Calculated properties

According to r2SCAN+U shifted to the HSE06 gap, h-iron(II,III) oxide (space group Cmcm) has a refractive index at 589 nm (along a) of 2.65, a refractive index at 589 nm (along b) of 1.92 and a refractive index at 589 nm (along c) of 2.50. Experimentally, Fe3O4 (inverse spinel, Fd-3m) has a refractive index of 2.42. Experimentally, Fe3O4 (magnetite, Fd-3m) has a refractive index of 2.42 (visible).
At the r2SCAN+rVV10 shifted to the HSE06 gap level, C4H5N3O5 (space group Cmc21) shows a refractive index at 589 nm (along a) of 1.45, a refractive index at 589 nm (along b) of 2.04 and a refractive index at 589 nm (along c) of 1.78.
According to r2SCAN shifted to the HSE06 gap, monoclinic Sc2Se2O10Te (space group P21/c) has a refractive index at 589 nm (perpendicular to the ab plane) of 1.80, a refractive index at 589 nm (along b) of 1.91 and a refractive index at 589 nm (along a) of 1.92.
According to r2SCAN+rVV10 shifted to the HSE06 gap, orthorhombic NbSr3As3O (space group Pnma) has a refractive index at 589 nm (along a) of 2.87, a refractive index at 589 nm (along b) of 4.24 and a refractive index at 589 nm (along c) of 4.18.
At the r2SCAN shifted to the HSE06 gap level, NaLi3Ce2Se6 (space group C2/m) shows a refractive index at 589 nm (at 3° from c) of 3.11, a refractive index at 589 nm (along b) of 3.17 and a refractive index at 589 nm (nearly perpendicular to the bc plane) of 3.50.
According to r2SCAN shifted to the HSE06 gap, monoclinic GdPb2SbO6 (space group C2/m) has a refractive index at 589 nm (nearly perpendicular to the ab plane) of 2.34, a refractive index at 589 nm (along b) of 2.34 and a refractive index at 589 nm (at 9° from a) of 2.35.
At the r2SCAN+U shifted to the HSE06 gap level, NaBa3MoO6 (space group C2/c) shows a refractive index at 589 nm (at 37° from a) of 1.82, a refractive index at 589 nm (along b) of 1.94 and a refractive index at 589 nm (at 34° from c) of 2.09.
At the r2SCAN+rVV10 shifted to the HSE06 gap level, trigonal Pu3TeBr7 (space group P3m1) shows a refractive index at 589 nm (across c) of 2.14 and a refractive index at 589 nm (along c) of 1.92.
At the r2SCAN+rVV10 shifted to the HSE06 gap level, monoclinic SnLiRbS2 (space group C2/m) shows a refractive index at 589 nm (at 7° from a) of 2.25, a refractive index at 589 nm (along b) of 2.40 and a refractive index at 589 nm (nearly perpendicular to the ab plane) of 2.62.
At the r2SCAN shifted to the HSE06 gap level, trigonal TcAgCsF6 (space group P-31c) shows a refractive index at 589 nm (across c) of 1.52 and a refractive index at 589 nm (along c) of 1.49.
At the r2SCAN shifted to the HSE06 gap level, orthorhombic AuCuCs2F8 (space group Immm) shows a refractive index at 589 nm (along a) of 1.48, a refractive index at 589 nm (along b) of 1.74 and a refractive index at 589 nm (along c) of 1.74.
According to r2SCAN+rVV10 shifted to the HSE06 gap, monoclinic Sn2ScKBr8 (space group P2/m) has a refractive index at 589 nm (along b) of 2.19, a refractive index at 589 nm (at 37° from a) of 2.20 and a refractive index at 589 nm (at 39° from c) of 2.28.
According to r2SCAN+rVV10 shifted to the HSE06 gap, triclinic TcPbTl2Cl8 (space group P-1) has a refractive index at 589 nm (at 34° from a) of 2.18, a refractive index at 589 nm (at 33° from b) of 2.43 and a refractive index at 589 nm (at 27° from c) of 2.45.
At the r2SCAN+rVV10 shifted to the HSE06 gap level, C14H12Br2S3 (space group P21212) shows a refractive index at 589 nm (along a) of 1.92, a refractive index at 589 nm (along b) of 2.02 and a refractive index at 589 nm (along c) of 1.81.
According to r2SCAN shifted to the HSE06 gap, calcite-type ScBO3 (space group R-3c) has a refractive index at 589 nm (across c) of 1.86 and a refractive index at 589 nm (along c) of 1.80. In experiments on it, the refractive index is 1.872 (calcite type, in the basal plane) and the refractive index is 1.78 (calcite type, along c).
According to r2SCAN+U shifted to the HSE06 gap, monoclinic Ce2OCl3 (space group C2/m) has a refractive index at 589 nm (at 47° from c) of 1.79, a refractive index at 589 nm (along b) of 1.38 and a refractive index at 589 nm (at 20° from a) of 2.42.
At the r2SCAN shifted to the HSE06 gap level, orthorhombic La3AtO7 (space group Cmcm) shows a refractive index at 589 nm (along a) of 2.29, a refractive index at 589 nm (along b) of 2.28 and a refractive index at 589 nm (along c) of 2.28.
According to r2SCAN shifted to the HSE06 gap, monoclinic zinc dichromate (space group P21) has a refractive index at 589 nm (at 38° from a) of 2.09, a refractive index at 589 nm (along b) of 2.10 and a refractive index at 589 nm (at 26° from c) of 2.11.
At the r2SCAN shifted to the HSE06 gap level, monoclinic TiK2O2S (space group C2/c) shows a refractive index at 589 nm (at 8° from a) of 1.89, a refractive index at 589 nm (nearly perpendicular to the ab plane) of 2.00 and a refractive index at 589 nm (along b) of 2.13.
At the r2SCAN shifted to the HSE06 gap level, RbSr2SbO5 (space group Immm) shows a refractive index at 589 nm (along a) of 1.82, a refractive index at 589 nm (along b) of 1.81 and a refractive index at 589 nm (along c) of 1.85.
According to r2SCAN shifted to the HSE06 gap, Zn4MnOS4 (space group Cm) has a refractive index at 589 nm (nearly perpendicular to the ac plane) of 2.39, a refractive index at 589 nm (at 20° from a) of 2.40 and a refractive index at 589 nm (at 50° from c) of 2.43.
According to r2SCAN shifted to the HSE06 gap, trigonal ReLiNaF6 (space group P-31c) has a refractive index at 589 nm (across c) of 1.52 and a refractive index at 589 nm (along c) of 1.49.
At the r2SCAN shifted to the HSE06 gap level, BaTiO3 (space group P-3m1) shows a refractive index at 589 nm (across c) of 2.29 and a refractive index at 589 nm (along c) of 2.33. Experiment gives BaTiO3 (P4mm) a refractive index of 2.4 (at 500 nm, along c). Experiment gives BaTiO3 (phase not stated) a refractive index of 2.437 (single crystal, at 633 nm, in the basal plane, ferroelectric 4mm phase).
According to r2SCAN shifted to the HSE06 gap, monoclinic TlAsF4 (space group C2) has a refractive index at 589 nm (along b) of 1.65, a refractive index at 589 nm (along a) of 1.68 and a refractive index at 589 nm (perpendicular to the ab plane) of 1.74.